Crystal; Functional; Remark; Lowest-barrier direction's hop activation energy [eV]
a single Co adatom on Cu(111) with Zn in a quarter of its top layer; r2SCAN+rVV10; "not checked against measurements; the added element's arrangement is assumed"; 0.225